Q: What does DFT-PBEsol give for Ni4MnCr (Amm2, no. 38) (remark: doubtful)?
A: The mass density is 8.964 g/cm3, the average distance from each atom to its closest neighbor is 2.444 angstrom, the lattice parameter a is 4.012 angstrom, the lattice parameter b is 2.446 angstrom, the lattice constant c is 12.90 angstrom and the average distance between Ni and its 12 nearest neighbours is 2.462 angstrom.

Task: estimate the DFT-r2SCAN result for PbY6GeC2 (Fm-3m, no. 225).
Answer: mass density 6.057 g/cm3, average distance from each atom to its closest neighbor 2.631 angstrom, lattice parameter a 9.720 angstrom, average distance between Ge and its 12 nearest neighbours 3.436 angstrom and average distance between Pb and its 12 nearest neighbours 3.436 angstrom

Task: estimate the HSE06+D3 result for SnTiHfSe2S4 (Cm, no. 8).
Answer: mass density 5.022 g/cm3, average distance from each atom to its closest neighbor 2.489 angstrom, lattice parameter a 13.92 angstrom, lattice parameter b 3.607 angstrom, lattice constant c 8.664 angstrom and cell angle beta (conventional cell) 106.3 deg

Q: What does r2SCAN+D3(BJ) give for Sn2S2TeSe (Pmc21)?
A: The mass density is 5.306 g/cm3, the average distance from each atom to its closest neighbor is 2.658 angstrom, the lattice parameter a is 3.826 angstrom, the lattice parameter b is 6.567 angstrom, the average distance between Se and its 3 nearest neighbours is 2.713 angstrom and the average distance between Te and its 3 nearest neighbours is 2.875 angstrom.

Q: What does DFT-r2SCAN give for Ca5BaAs6 (Amm2, no. 38)?
A: The mass density is 3.868 g/cm3, the average distance from each atom to its closest neighbor is 2.797 angstrom, the lattice parameter a is 6.002 angstrom, the lattice parameter b is 13.89 angstrom, the lattice constant c is 8.110 angstrom and the average distance between Ca and its 6 nearest neighbours is 3.073 angstrom.

Task: estimate the DFT-r2SCAN result for Ni2Pt3PdFe3 (Cm, no. 8).
Answer: mass density 13.49 g/cm3, average distance from each atom to its closest neighbor 2.582 angstrom, lattice parameter a 8.283 angstrom, lattice parameter b 3.830 angstrom, lattice constant c 7.926 angstrom and cell angle beta (conventional cell) 107.1 deg

Q: What does DFT-r2SCAN give for Ru2Ti3Hf5 (P1, no. 1)?
A: The mass density is 11.11 g/cm3, the average distance from each atom to its closest neighbor is 2.714 angstrom, the lattice parameter a is 5.567 angstrom, the lattice parameter b is 5.643 angstrom, the lattice constant c is 6.408 angstrom and the average distance between Ti and its 14 nearest neighbours is 3.097 angstrom.

Task: estimate the DFT-r2SCAN result for Sn4MnTeSe4 (I4/m, no. 87).
Answer: mass density 5.924 g/cm3, average distance from each atom to its closest neighbor 2.806 angstrom, lattice parameter a 9.538 angstrom, lattice constant c 5.998 angstrom, average distance between Te and its 6 nearest neighbours 3.069 angstrom and average distance between Se and its 6 nearest neighbours 3.005 angstrom